Computed values

compound, symmetry, theory, direct absorption edge (α = 1 μm⁻¹) [eV], theoretical absorption onset energy minus bandgap [eV], direct absorption edge (α = 10 μm⁻¹) [eV], absorption coefficient at 589 nm from direct transitions [per μm], theoretical maximum power conversion efficiency of a 0.5 μm thick solar cell from direct absorption [%]
PdF2, P2_1/c, r2SCAN+rVV10 shifted to the HSE06 gap, 2.85, 0.15, 3.05, 0.00, 6.1